First-principles data

[PBE0@PBE] trigonal GaIn2N3 in #156, applied [1-100]–[0001] shear of +1.5%: calculated band gap = 1.73 eV